Computed values

- TiTaSi2 (P4/mmm): PBEsol lowest Γ-point phonon frequency excluding acoustic modes (imaginary reported as negative) 76.50 cm⁻¹, phonon-limited in-plane resistivity ρ_ab at room temperature 47.57 micro-ohm cm, phonon-limited electrical resistivity ρ_c at room temperature 42.18 micro-ohm cm, electron-phonon mass enhancement parameter λ 0.772, electronic mean free path at room temperature 2.693 nm
- L11 PtCu (R-3m), (0001) in-plane biaxial strain of +3%, no out-of-plane cell relaxation: MEAM (force field) lowest Γ-point phonon frequency excluding acoustic modes (imaginary reported as negative) 93.22 cm⁻¹